Relaxed structures from a DFT study of interstitial O near the interface of monoclinic HfO2(001) on amorphous SiO2

They can include metastable forms and reference structures, such as a clean host or a free molecule. Learned potentials proposed many of the starting structures, and made any amorphous part.

A periodic cell (Hf50O179Si39, charge -1, net moment 1 μB), relaxed in r2SCAN:
268
Lattice="11.4649 0 0 0.1224 11.5557 0 0 0 26.6217" pbc="T T T"
O 0.561 3.921 0.046
O 3.011 8.732 0.046
O 10.476 1.794 0.092
O 3.47 11.334 0.131
O 7.87 8.985 0.166
O 6.048 4.169 0.293
O 2.773 2.284 0.526
O 1.475 6.884 0.545
O 0.614 9.295 0.451
O 7.441 0.292 0.582
O 9.6 5.211 0.568
O 5.57 7.035 0.61
Hf 5.676 11.413 0.65
Hf 3.661 6.793 0.89
Hf 9.989 8.982 0.911
Hf 0.761 2.208 1.224
Hf 7.699 4.506 1.183
Hf 9.11 0.786 1.386
Hf 4.67 3.187 1.392
Hf 0.133 5.546 1.472
Hf 2.409 10.09 1.559
Hf 6.829 8.012 1.669
O 1.177 0.274 1.789
O 8.257 2.694 1.791
O 3.606 4.955 1.779
O 10.612 7.313 1.929
O 5.794 9.731 1.873
O 5.431 1.433 2.356
O 10.103 10.684 2.397
O 0.899 3.742 2.541
O 7.715 6.151 2.45
O 3.259 8.299 2.551
O 10.783 1.727 2.742
O 8.619 8.644 2.715
O 6.254 4.015 2.818
O 3.808 10.937 2.828
O 1.532 6.194 2.96
O 3.503 2.843 3.228
O 10.319 5.095 3.203
O 8.1 0.541 3.269
O 1.22 9.702 3.266
O 5.828 7.548 3.446
Hf 0.312 11.53 3.641
Hf 7.125 2.29 3.657
Hf 2.58 4.62 3.713
Hf 9.496 6.927 3.662
Hf 4.808 9.328 3.744
Hf 3.949 1.051 4.025
Hf 10.842 3.353 4.127
Hf 1.74 7.895 4.113
Hf 8.656 10.284 4.074
Hf 6.296 5.675 4.152
O 1.911 0.774 4.417
O 6.635 9.994 4.45
O 8.834 3.026 4.497
O 4.3 5.373 4.499
O 11.188 7.562 4.555
O 5.843 1.305 5.028
O 10.525 10.529 5.045
O 1.281 3.622 5.112
O 8.204 5.913 5.099
O 3.624 8.23 5.157
O 11.125 1.45 5.342
O 6.579 3.771 5.386
O 8.921 8.375 5.378
O 4.359 10.704 5.363
O 2.054 6.064 5.47
O 3.572 2.038 5.909
O 1.339 8.95 5.925
O 8.26 11.292 5.913
O 10.477 4.377 5.954
O 5.945 6.599 6.039
Hf 1.564 1.722 6.279
Hf 8.463 4.044 6.329
Hf 10.825 8.605 6.332
Hf 6.264 10.945 6.284
Hf 3.919 6.34 6.383
Hf 9.882 0.402 6.696
Hf 5.301 2.733 6.707
Hf 3.083 9.632 6.734
Hf 0.752 5.045 6.788
Hf 7.689 7.334 6.771
O 2.116 11.429 7.045
O 8.952 2.224 7.132
O 6.705 9.115 7.11
O 4.36 4.521 7.159
O 11.291 6.84 7.238
O 10.859 10.266 7.644
O 6.194 1.035 7.654
O 1.636 3.338 7.723
O 8.557 5.642 7.766
O 3.987 7.945 7.773
O 4.765 10.505 7.941
O 0.079 1.277 7.957
O 7.001 3.615 7.998
O 9.332 8.18 8.046
O 2.431 5.901 8.07
O 8.799 0.065 8.519
O 4.263 2.413 8.548
O 1.987 9.282 8.516
O 11.13 4.69 8.633
O 6.642 7.015 8.686
Hf 7.895 1.861 8.898
Hf 5.651 8.793 8.939
Hf 1.069 11.096 8.874
Hf 3.306 4.192 8.983
Hf 10.213 6.5 9.069
Hf 4.688 0.58 9.281
Hf 0.146 2.877 9.374
Hf 7.086 5.191 9.425
Hf 9.362 9.823 9.351
Hf 2.477 7.539 9.454
O 2.69 0.232 9.677
O 7.378 9.508 9.743
O 9.62 2.421 9.878
O 5.082 4.877 9.874
O 0.51 7.09 9.929
O 11.238 10.108 10.207
O 6.574 0.82 10.253
O 2.006 3.153 10.316
O 8.944 5.359 10.404
O 4.41 7.715 10.402
O 7.313 3.276 10.538
O 5.121 10.212 10.521
O 0.444 0.973 10.553
O 2.813 5.578 10.655
O 9.671 7.891 10.754
O 4.302 1.596 11.082
O 2.09 8.829 11.12
O 8.951 10.943 11.142
O 11.237 3.855 11.272
Hf 2.299 1.19 11.532
O 6.702 6.109 11.546
Hf 9.197 3.617 11.591
Hf 4.697 5.905 11.636
Hf 7.044 10.439 11.608
Hf 0.097 8.232 11.719
Hf 6.116 2.176 11.792
Hf 10.735 11.517 11.834
Hf 3.833 9.451 11.904
Hf 1.539 4.57 12.043
Hf 8.402 7.018 12.397
O 7.523 8.751 12.403
O 3.012 11.129 12.373
O 4.993 3.832 12.497
O 1.448 6.861 12.581
O 10.989 9.82 12.722
O 9.625 1.635 12.805
O 7.191 0.651 12.885
O 2.524 2.868 12.86
O 3.989 7.709 13.023
O 7.593 3.057 13.052
O 9.342 4.918 13.109
O 5.444 10.483 13.097
O 0.678 0.643 13.156
O 10.477 7.054 13.201
O 3.278 5.381 13.286
O 4.76 1.571 13.627
Si 8.234 1.689 13.648
Si 3.983 3.078 13.552
Si 2.7 6.871 13.601
O 0.469 4.764 13.68
Si 10.576 5.562 13.963
Si 5.017 0.021 14.252
O 1.581 9.806 14.28
O 8.085 6.925 14.393
Si 0.819 11.276 14.473
O 3.876 3.511 15.062
O 2.274 7.383 15.083
O 3.92 11 15.105
O 10.777 11.024 15.074
O 8.186 1.662 15.275
O 6.128 0.218 15.399
Si 1.581 8.777 15.548
O 10.392 5.357 15.569
O 8.929 9.14 15.585
O 1.517 0.4 15.72
Si 8.236 7.668 15.797
O 11.493 8.628 15.958
Si 10.335 9.78 16.027
Si 6.877 1.365 16.238
Si 2.886 11.1 16.325
O 5.978 2.715 16.438
Si 4.588 3.566 16.496
O 6.777 7.824 16.457
O 2.412 9.578 16.703
O 4.773 5.138 16.802
O 9.077 6.931 17.006
Si 10.276 5.853 17.105
O 3.505 2.948 17.514
O 10.252 10.331 17.529
O 3.394 0.298 17.594
O 0.209 6.533 17.566
O 7.205 0.77 17.706
O 4.582 7.693 17.695
Si 6.091 8.307 17.82
O 6.314 9.899 17.881
Si 4.232 6.127 17.973
O 2.657 5.958 18.198
O 10.012 4.724 18.286
Si 3.063 1.678 18.392
O 1.491 1.703 18.729
Si 7.03 11.079 18.729
Si 1.227 6.367 18.805
Si 10.069 10.591 19.1
O 6.67 7.714 19.227
O 5.047 5.645 19.28
O 8.467 10.682 19.386
O 10.727 0.392 19.486
O 1.351 7.746 19.617
O 3.979 1.735 19.703
Si 10.708 4.413 19.759
O 0.654 5.214 19.779
Si 0.378 1.482 19.894
O 5.947 11.391 19.884
O 11.022 2.857 20.028
O 10.76 9.393 19.951
Si 6.175 6.449 20.111
O 7.432 5.503 20.407
Si 0.749 8.928 20.515
O 1.828 10.149 20.472
Si 4.827 0.801 20.705
O 9.813 4.888 21.023
O 1.183 1.011 21.242
O 5.847 1.738 21.518
O 5.463 6.849 21.518
O 3.687 0.009 21.579
Si 2.205 11.248 21.621
Si 8.343 5.034 21.664
O 5.241 4.225 21.988
O 0.595 8.463 22.063
O 7.757 3.591 22.191
Si 6.245 3.022 22.397
Si 5.017 5.719 22.596
O 8.256 6.174 22.829
O 1.742 10.59 23.049
O 3.5 5.832 23.063
Si 0.789 9.297 23.441
O 6.024 2.494 23.917
O 5.935 5.835 23.919
O 10.816 9.762 23.983
Si 7.342 6.57 24.144
O 10.168 0.663 24.31
O 1.601 4.714 24.267
O 7.082 8.149 24.337
O 11.35 2.932 24.415
Si 3.111 5.168 24.505
O 8.302 10.387 24.47
O 3.507 1.4 24.591
O 10.208 5.077 24.563
O 1.402 8.353 24.606
Si 9.829 10.74 24.796
Si 4.755 2.44 24.899
O 4.035 3.875 24.875
Si 0.242 4.419 25.08
Si 11.12 1.588 25.2
Si 7.26 9.447 25.302
O 8.038 5.983 25.488
O 5.924 10.268 25.647
O 1.125 0.982 25.709
O 3.391 6.211 25.662
O 11.519 6.046 25.794
Si 9.698 6.132 25.789
Si 2.751 1.075 25.994
O 9.854 7.748 25.96
Si 1.52 8.231 26.213
O 5.182 1.841 26.365
O 9.977 10.755 26.415

A periodic cell (Hf50O179Si39, charge -2), relaxed in r2SCAN:
268
Lattice="11.4649 0 0 0.1224 11.5557 0 0 0 26.6217" pbc="T T T"
O 3.451 11.307 0.045
O 10.526 1.88 0.135
O 0.721 4.06 0.082
O 2.883 8.649 0.097
O 7.961 9.091 0.147
O 6.132 4.146 0.318
O 7.967 6.52 0.303
O 1.191 6.769 0.271
O 2.827 2.27 0.535
O 0.585 9.337 0.506
O 7.45 0.306 0.617
O 9.767 5.04 0.555
Hf 5.706 11.331 0.661
Hf 9.973 9.017 0.946
Hf 3.412 6.736 1.038
O 5.306 6.986 0.974
Hf 0.824 2.251 1.231
Hf 7.74 4.626 1.25
Hf 9.118 0.843 1.407
Hf 4.759 3.176 1.393
Hf 6.943 7.805 1.541
Hf 2.426 10.106 1.536
Hf 0.095 5.556 1.557
O 1.211 0.314 1.773
O 8.313 2.722 1.839
O 3.568 4.824 1.768
O 5.894 9.653 1.816
O 10.608 7.326 2.007
O 5.497 1.437 2.381
O 10.134 10.721 2.416
O 0.912 3.776 2.575
O 3.282 8.37 2.581
O 7.788 6.074 2.732
O 8.622 8.658 2.728
O 3.91 10.964 2.727
O 10.841 1.755 2.757
O 6.247 4.03 2.848
O 1.735 6.282 2.806
O 8.153 0.572 3.296
O 3.542 2.821 3.272
O 10.4 5.14 3.316
O 1.258 9.737 3.268
O 5.975 7.568 3.52
Hf 7.167 2.322 3.647
Hf 0.345 11.55 3.634
Hf 2.637 4.597 3.686
Hf 9.504 6.972 3.728
Hf 4.927 9.296 3.655
Hf 4.014 1.02 4.009
Hf 1.803 7.936 4.116
Hf 8.695 10.299 4.059
Hf 10.876 3.351 4.16
Hf 6.34 5.684 4.224
O 1.96 0.764 4.413
O 6.687 10.061 4.432
O 8.872 3.055 4.531
O 4.319 5.404 4.487
O 11.259 7.579 4.571
O 5.89 1.313 5.045
O 1.329 3.617 5.123
O 10.572 10.536 5.053
O 8.264 5.927 5.242
O 3.679 8.223 5.154
O 11.166 1.452 5.346
O 4.401 10.694 5.318
O 6.62 3.778 5.412
O 2.055 6.073 5.427
O 8.967 8.39 5.388
O 3.621 2.013 5.926
O 1.395 8.977 5.926
O 8.307 11.289 5.934
O 10.525 4.35 6.013
O 5.969 6.582 6.111
Hf 1.619 1.723 6.263
Hf 10.88 8.62 6.322
Hf 6.304 10.963 6.258
Hf 8.502 4.056 6.359
Hf 3.935 6.356 6.362
Hf 9.925 0.405 6.694
Hf 5.339 2.733 6.701
Hf 3.149 9.646 6.706
Hf 0.796 5.053 6.781
Hf 7.733 7.338 6.803
O 2.163 11.432 7.043
O 8.994 2.222 7.147
O 4.366 4.514 7.133
O 6.727 9.117 7.093
O 11.328 6.848 7.241
O 6.241 1.043 7.665
O 1.677 3.348 7.725
O 10.905 10.273 7.653
O 8.607 5.641 7.841
O 4.027 7.959 7.772
O 4.801 10.526 7.923
O 0.128 1.286 7.955
O 7.039 3.625 8.012
O 2.468 5.922 8.049
O 9.372 8.192 8.04
O 8.855 0.078 8.533
O 2.033 9.292 8.504
O 4.308 2.425 8.555
O 11.187 4.708 8.659
O 6.695 7.038 8.72
Hf 7.937 1.866 8.895
Hf 5.69 8.808 8.92
Hf 1.118 11.102 8.857
Hf 3.342 4.199 8.957
Hf 10.258 6.512 9.064
Hf 4.737 0.59 9.269
Hf 9.409 9.828 9.342
Hf 0.189 2.882 9.362
Hf 7.129 5.201 9.442
Hf 2.52 7.558 9.432
O 2.736 0.238 9.671
O 7.416 9.546 9.715
O 9.662 2.434 9.885
O 5.114 4.889 9.859
O 0.557 7.112 9.923
O 11.286 10.117 10.209
O 6.616 0.827 10.259
O 2.048 3.159 10.308
O 4.445 7.726 10.397
O 0.486 0.981 10.543
O 7.359 3.288 10.546
O 8.985 5.4 10.465
O 5.159 10.223 10.508
O 2.843 5.588 10.638
O 9.711 7.926 10.722
O 4.345 1.605 11.077
O 2.133 8.856 11.105
O 8.989 10.95 11.143
O 11.28 3.852 11.278
Hf 2.341 1.193 11.512
O 6.724 6.102 11.531
Hf 9.243 3.62 11.598
Hf 4.723 5.918 11.615
Hf 7.084 10.446 11.589
Hf 0.142 8.266 11.691
Hf 6.156 2.185 11.787
Hf 10.771 11.533 11.818
Hf 3.874 9.462 11.89
Hf 1.584 4.574 12.016
Hf 8.442 7.006 12.329
O 7.553 8.739 12.348
O 3.06 11.143 12.375
O 5.024 3.834 12.495
O 1.484 6.9 12.572
O 11.029 9.842 12.72
O 9.658 1.64 12.817
O 2.551 2.871 12.839
O 7.225 0.657 12.888
O 4.03 7.725 13.014
O 0.709 0.657 13.142
O 7.623 3.066 13.058
O 9.397 4.904 13.125
O 10.503 7.065 13.142
O 5.49 10.479 13.091
O 3.311 5.397 13.269
Si 4.009 3.067 13.53
O 4.789 1.566 13.613
Si 2.739 6.888 13.584
Si 8.261 1.697 13.652
O 0.529 4.791 13.662
Si 10.636 5.592 13.922
Si 5.044 0.018 14.236
O 8.067 6.905 14.316
O 1.621 9.818 14.259
Si 0.843 11.28 14.449
O 3.862 3.474 15.044
O 2.325 7.399 15.073
O 3.95 10.985 15.089
O 10.806 11.02 15.065
O 8.2 1.677 15.281
O 6.14 0.235 15.396
O 10.479 5.463 15.531
Si 1.615 8.787 15.522
O 8.961 9.094 15.514
O 1.545 0.417 15.69
Si 8.19 7.657 15.712
O 11.523 8.612 15.899
Si 10.353 9.748 15.975
Si 6.882 1.386 16.234
O 6.723 7.907 16.327
Si 2.908 11.113 16.297
O 5.983 2.742 16.431
Si 4.583 3.585 16.468
O 4.726 5.176 16.708
O 2.412 9.603 16.693
O 8.933 6.858 16.945
Si 10.214 5.884 17.058
O 3.514 2.987 17.513
O 10.232 10.269 17.486
O 3.429 0.327 17.552
O 4.519 7.736 17.554
O 7.199 0.781 17.701
O 11.477 6.695 17.664
Si 6.04 8.319 17.715
Si 4.107 6.184 17.828
O 6.293 9.902 17.864
O 2.514 6.056 17.962
O 10.028 4.638 18.121
Si 3.078 1.694 18.362
O 1.5 1.692 18.678
Si 7.024 11.075 18.709
Si 1.155 6.401 18.758
O 6.589 7.638 19.091
Si 10.068 10.553 19.053
O 4.805 5.687 19.191
O 8.467 10.663 19.348
O 10.742 0.353 19.413
Si 10.696 4.362 19.608
O 3.982 1.741 19.678
O 0.652 5.151 19.652
O 1.369 7.699 19.678
Si 0.379 1.455 19.83
O 11.001 2.82 19.948
O 10.767 9.363 19.905
O 5.955 11.396 19.873
Si 6.041 6.383 19.963
O 7.244 5.325 20.115
Si 0.745 8.918 20.516
O 1.828 10.135 20.45
Si 4.831 0.814 20.687
O 9.721 4.889 20.777
O 1.176 1.003 21.186
Si 8.238 5.059 21.376
O 5.408 6.811 21.393
O 3.685 0.015 21.545
O 5.843 1.763 21.489
Si 2.204 11.248 21.59
O 5.189 4.226 22.003
O 7.725 3.668 22.09
O 0.554 8.502 22.067
O 8.141 6.385 22.307
Si 6.241 3.05 22.374
Si 5.031 5.75 22.567
O 1.743 10.615 23.022
O 3.558 5.901 23.143
Si 0.757 9.349 23.437
O 6.055 5.941 23.788
Si 7.518 6.619 23.822
O 6.089 2.486 23.887
O 10.802 9.873 23.958
O 10.168 0.769 24.333
O 1.73 4.662 24.333
O 7.312 8.15 24.306
O 11.19 3.097 24.471
O 8.317 10.494 24.463
O 3.551 1.457 24.571
Si 3.223 5.189 24.582
O 1.344 8.411 24.604
O 8.479 5.731 24.719
Si 9.839 10.837 24.817
Si 4.84 2.446 24.906
O 4.186 3.912 24.886
O 10.861 5.679 25.047
Si 0.366 4.447 25.135
Si 11.105 1.701 25.225
Si 7.343 9.469 25.282
O 5.958 10.219 25.619
O 1.149 1.136 25.65
O 3.434 6.196 25.765
Si 9.476 6.208 25.936
Si 2.787 1.106 25.967
O 10.063 7.742 26.045
Si 1.378 8.23 26.211
O 5.232 1.814 26.359
O 10.012 10.827 26.427

A periodic cell (Hf50O179Si39, charge -1, net moment 1 μB), relaxed in r2SCAN:
268
Lattice="11.4649 0 0 0.1224 11.5557 0 0 0 26.6217" pbc="T T T"
O 10.49 1.817 0.103
O 0.531 4.068 0.058
O 2.886 8.637 0.114
O 7.934 8.83 0.131
O 3.45 11.309 0.105
O 1.18 6.731 0.221
O 6.13 4.153 0.311
O 2.779 2.28 0.525
O 0.59 9.297 0.536
O 7.448 0.242 0.632
O 9.648 5.273 0.561
Hf 5.675 11.391 0.684
O 5.456 6.998 0.78
Hf 3.54 6.769 0.956
Hf 9.996 9.006 0.981
Hf 0.776 2.224 1.221
Hf 7.744 4.487 1.24
Hf 9.123 0.776 1.401
Hf 4.712 3.179 1.39
Hf 0.136 5.577 1.588
Hf 2.403 10.088 1.564
Hf 6.822 7.983 1.69
O 1.186 0.305 1.787
O 8.299 2.681 1.806
O 3.598 4.887 1.761
O 5.848 9.721 1.901
O 10.634 7.346 2.02
O 5.469 1.44 2.375
O 10.129 10.685 2.412
O 0.914 3.764 2.55
O 7.749 6.157 2.473
O 3.288 8.347 2.588
O 10.81 1.744 2.746
O 8.615 8.664 2.738
O 6.293 4.018 2.831
O 1.675 6.267 2.838
O 3.853 10.96 2.795
O 3.544 2.848 3.247
O 8.143 0.555 3.293
O 10.338 5.114 3.254
O 1.247 9.732 3.293
O 5.895 7.578 3.518
Hf 0.211 -0.001 3.663
Hf 7.143 2.29 3.689
Hf 2.619 4.614 3.707
Hf 9.498 6.965 3.722
Hf 4.835 9.345 3.76
Hf 3.975 1.048 4.039
Hf 1.774 7.927 4.143
Hf 8.669 10.299 4.106
Hf 10.86 3.349 4.162
Hf 6.32 5.682 4.183
O 1.936 0.786 4.418
O 8.854 3.038 4.51
O 4.321 5.39 4.484
O 6.655 10.032 4.465
O 11.228 7.553 4.58
O 5.868 1.311 5.044
O 1.31 3.63 5.11
O 8.223 5.922 5.129
O 10.55 10.545 5.059
O 3.65 8.242 5.176
O 11.148 1.463 5.348
O 6.6 3.777 5.397
O 2.064 6.073 5.432
O 8.949 8.381 5.388
O 4.373 10.72 5.361
O 3.597 2.036 5.92
O 1.365 8.963 5.939
O 8.282 11.291 5.941
O 10.499 4.371 5.977
O 5.959 6.579 6.071
Hf 1.592 1.731 6.297
Hf 6.281 10.954 6.308
Hf 8.479 4.05 6.358
Hf 3.928 6.351 6.392
Hf 10.851 8.613 6.357
Hf 9.906 0.409 6.723
Hf 5.32 2.743 6.727
Hf 0.774 5.056 6.8
Hf 7.703 7.338 6.802
Hf 3.109 9.646 6.759
O 2.136 11.438 7.049
O 8.966 2.227 7.136
O 4.364 4.524 7.148
O 6.712 9.114 7.107
O 11.318 6.85 7.249
O 6.213 1.041 7.667
O 1.655 3.346 7.721
O 10.884 10.269 7.66
O 8.579 5.645 7.782
O 4.007 7.948 7.781
O 4.782 10.514 7.944
O 0.101 1.285 7.962
O 7.018 3.621 8.007
O 9.353 8.188 8.047
O 2.447 5.912 8.057
O 8.832 0.077 8.536
O 2.012 9.295 8.526
O 4.285 2.428 8.555
O 11.161 4.704 8.639
O 6.674 7.03 8.701
Hf 7.915 1.869 8.917
Hf 1.09 11.109 8.893
Hf 3.325 4.205 8.993
Hf 5.669 8.802 8.956
Hf 10.233 6.511 9.089
Hf 4.706 0.592 9.297
Hf 0.166 2.889 9.387
Hf 9.388 9.824 9.376
Hf 7.105 5.2 9.453
Hf 2.497 7.549 9.475
O 2.707 0.251 9.676
O 7.395 9.536 9.73
O 9.639 2.44 9.872
O 5.097 4.889 9.871
O 0.532 7.094 9.94
O 11.269 10.121 10.222
O 6.593 0.833 10.26
O 2.029 3.17 10.313
O 8.971 5.372 10.412
O 4.436 7.728 10.405
O 7.334 3.286 10.548
O 5.137 10.225 10.521
O 0.462 0.986 10.561
O 2.833 5.598 10.654
O 9.693 7.916 10.741
O 4.319 1.608 11.084
O 2.115 8.832 11.127
O 8.975 10.944 11.152
O 11.258 3.859 11.275
Hf 2.314 1.204 11.546
O 6.719 6.1 11.54
Hf 9.22 3.62 11.608
Hf 7.063 10.453 11.614
Hf 4.712 5.912 11.653
Hf 0.115 8.241 11.738
Hf 6.133 2.187 11.809
Hf 3.861 9.46 11.917
Hf 10.761 11.522 11.856
Hf 1.555 4.591 12.058
Hf 8.413 7.02 12.414
O 7.516 8.747 12.376
O 3.026 11.136 12.36
O 5.006 3.845 12.499
O 1.469 6.874 12.595
O 10.996 9.822 12.735
O 9.646 1.652 12.793
O 7.22 0.662 12.877
O 2.538 2.884 12.856
O 4.02 7.704 13.014
O 7.611 3.063 13.061
O 9.358 4.924 13.109
O 5.461 10.504 13.089
O 0.698 0.65 13.166
O 10.487 7.056 13.183
O 3.292 5.392 13.289
O 4.772 1.584 13.617
Si 3.995 3.091 13.56
Si 2.724 6.886 13.617
Si 8.261 1.695 13.653
O 0.477 4.774 13.676
Si 10.586 5.573 13.976
Si 5.036 0.034 14.256
O 1.605 9.83 14.287
O 8.084 6.927 14.381
Si 0.85 11.3 14.504
O 3.868 3.524 15.062
O 2.315 7.418 15.087
O 3.949 11.003 15.105
O 10.816 11.052 15.117
O 8.236 1.655 15.272
O 6.165 0.244 15.373
O 8.968 9.15 15.466
O 10.39 5.384 15.565
Si 1.608 8.805 15.567
O 1.571 0.44 15.718
Si 8.271 7.699 15.778
O 11.519 8.647 15.949
Si 10.341 9.778 16.03
Si 6.9 1.4 16.218
O 6.038 2.776 16.332
Si 2.927 11.131 16.341
O 6.821 7.868 16.445
Si 4.647 3.613 16.467
O 4.861 5.184 16.736
O 2.438 9.616 16.711
O 9.145 7.005 16.977
Si 10.338 5.918 17.108
O 3.621 2.991 17.527
O 0.32 6.525 17.476
O 10.146 10.218 17.547
O 3.461 0.352 17.581
O 4.61 7.713 17.648
O 7.142 0.838 17.701
Si 6.109 8.34 17.802
Si 4.26 6.143 17.915
O 6.319 9.933 17.856
O 2.702 5.893 18.087
O 10.045 4.792 18.271
Si 3.096 1.733 18.376
O 1.512 1.767 18.612
Si 6.981 11.135 18.72
Si 1.309 6.399 18.762
Si 10.017 10.694 19.086
O 10.66 0.557 19.178
O 5.067 5.658 19.232
O 6.676 7.741 19.214
O 8.414 10.818 19.389
O 1.633 7.75 19.555
Si 0.364 1.51 19.743
O 3.934 1.784 19.737
Si 10.77 4.467 19.725
O 0.735 5.223 19.73
O 5.866 11.413 19.848
O 11.084 2.909 19.974
Si 6.193 6.452 20.064
O 10.787 7.462 20.057
O 10.694 9.71 20.131
O 7.441 5.488 20.347
Si 0.515 8.651 20.451
O 1.679 9.969 20.45
Si 4.722 0.765 20.705
O 9.836 4.814 21.008
O 1.103 0.925 21.076
O 5.489 6.812 21.495
Si 2.067 11.117 21.479
O 3.688 11.483 21.486
O 5.742 1.658 21.592
Si 8.359 4.989 21.578
O 5.209 4.179 21.98
O 7.725 3.558 22.118
O 0.585 8.36 22.096
Si 6.224 2.975 22.369
Si 5.033 5.685 22.56
O 8.303 6.121 22.767
O 1.627 10.617 22.998
O 3.541 5.814 23.108
Si 0.734 9.287 23.374
O 6.069 2.504 23.93
O 5.978 5.8 23.877
Si 7.378 6.554 24.032
O 10.755 9.737 23.976
O 10.136 0.659 24.333
O 7.113 8.125 24.293
O 11.247 2.955 24.421
O 1.692 4.694 24.374
O 8.268 10.393 24.517
O 3.539 1.415 24.598
Si 3.211 5.172 24.562
O 1.351 8.418 24.616
O 10.674 5.462 24.777
Si 9.811 10.72 24.799
Si 4.808 2.428 24.911
O 4.11 3.874 24.963
Si 0.321 4.339 25.067
Si 11.095 1.577 25.202
Si 7.269 9.388 25.307
O 8.107 5.987 25.383
O 1.129 1.049 25.689
O 3.454 6.217 25.717
O 5.935 10.173 25.733
Si 9.666 6.182 25.805
Si 2.763 1.076 25.981
O 10.123 7.69 26.034
Si 1.387 8.216 26.196
O 5.216 1.816 26.383
O 9.967 10.744 26.429
